Hf4SnGe (101) surface [P4/mcc], 6.3 Å thick film by optPBE-vdW → average DOS within approximately ±0.2 eV of the Fermi level 0.896 states/eV per atom
Ru2Co2NiSi10, (110) thin film, slab thickness of about 9 Å, indexed in the ordered cell, Co atoms nearest the surface replaced with Ir by DFT-LDA → average DOS within approximately ±0.2 eV of the Fermi level 0.345 states/eV per atom